First-principles data

HLE16 run on wolframite-type ScTaO4 (P2/c), Ni substituting for Ta, 1 in 4 (remark: doubtful: the moment doesn't fit the electron count, so bands are partly filled on this k-mesh) finished: net spin moment of the cell = 2.461 μB, largest spin moment on one atom = 0.740 μB